CuIr (P-3m1) by DFT-PBE => calculated band gap 0.00 eV
clausthalite (PbSe), (001) plane strained biaxially by -0.8% by HSEsol => calculated band gap 0.57 eV [measured: unstrained PbSe (cubic, Fm-3m): band gap 0.27 eV (300 K)]
ScInN2 (P4/mmm), -3% biaxial strain in the (001) plane by DFT-PBEsol => energy relative to the unstrained cell 28.40 meV/atom, mean in-plane stress, positive in tension -13.56 GPa
titanium vanadium boride (TiVB$_2$) (No. 123) by DFT-PBEsol => resistivity at 300 K 7.3 μΩ cm
MoTa<sub>2</sub>CN<sub>2</sub> (Amm2, orthorhombic) by PET-OMat-S (machine-learned potential) => lowest optical phonon at the zone centre (negative if imaginary) 166.6 cm⁻¹
rock-salt BaTe (Fm-3m), -1.5% uniaxial strain along [110] by rSCAN => hole mass (harmonic mean over directions) 0.406 m_e, energy relative to the unstrained cell 1.197 meV/atom, uniaxial stress, positive in tension -0.565 GPa
Ge$_2$SiC (No. 115) by DFT-PBEsol => density of states within about 0.2 eV of the Fermi level 0.069 states/eV per atom, shear modulus (Hill average) 74.59 GPa, Young's modulus (Hill average) 182.8 GPa, elastic constant C11 200.3 GPa, elastic constant C12 55.65 GPa, elastic constant C13 70.84 GPa
SnGe (F-43m), +1.6% biaxial strain in the (001) plane by GFN1-xTB (tight binding) => volume 28.6 Å³ per atom
scandium yttrium aluminum nitride (ScYAlN$_3$) (No. 156) by DFT-r2SCAN => mean electron effective mass 0.31 electron masses
B$_3$PN$_2$ (No. 44) by GFN1-xTB (tight binding) (remark: doubtful) => hole mass (harmonic mean over directions) 0.474 m_e
L12 Ni$_3$Si, uniaxial strain ε = -1.6% along [110] by GFN1-xTB (tight binding) => volume 12.5 Å³ per atom
yttrium indium nitride (YInN$_2$) (No. 166) by DFT-PBEsol (remark: doubtful) => static dielectric constant 45.0